{"formula": "CuAuH2S2", "sg": "Cmme, orthorhombic", "xc": "r²SCAN+D4", "frequency of the lowest Γ-point optical mode [cm^-1]": -55, "ω_max(Γ) with LO–TO splitting [cm^-1]": 2560}
{"formula": "SnBrF", "sg": "Cmcm, orthorhombic", "xc": "r²SCAN+rVV10", "frequency of the lowest Γ-point optical mode [cm^-1]": -76, "ω_max(Γ) with LO–TO splitting [cm^-1]": 386}
{"formula": "Li2MoO3S", "sg": "Pmn21, orthorhombic", "xc": "r²SCAN+rVV10", "frequency of the lowest Γ-point optical mode [cm^-1]": 62, "ω_max(Γ) with LO–TO splitting [cm^-1]": 924}
{"formula": "Ba2CaI3Cl3", "sg": "P31m, trigonal", "xc": "r²SCAN+rVV10", "frequency of the lowest Γ-point optical mode [cm^-1]": 61, "ω_max(Γ) with LO–TO splitting [cm^-1]": 241, "average frequency ω_avg of the polar lattice vibrations [cm^-1]": 101}
{"formula": "NaMgAs", "sg": "P63mc", "xc": "r²SCAN+rVV10", "frequency of the lowest Γ-point optical mode [cm^-1]": 108, "highest vibrational frequency [cm^-1]": 308}
{"formula": "CsHgBr3", "sg": "P3121, trigonal", "xc": "r²SCAN+rVV10", "frequency of the lowest Γ-point optical mode [cm^-1]": 23, "ω_max(Γ) with LO–TO splitting [cm^-1]": 219, "average frequency ω_avg of the polar lattice vibrations [cm^-1]": 39}
{"formula": "Ba2CaBr3Cl3", "sg": "P-62m, hexagonal", "xc": "r²SCAN+rVV10", "frequency of the lowest Γ-point optical mode [cm^-1]": 54, "ω_max(Γ) with LO–TO splitting [cm^-1]": 236, "average frequency ω_avg of the polar lattice vibrations [cm^-1]": 91}
{"formula": "Th(CN2)2", "sg": "I4/mmm", "xc": "r²SCAN+D4", "frequency of the lowest Γ-point optical mode [cm^-1]": 174, "ω_max(Γ) with LO–TO splitting [cm^-1]": 2256}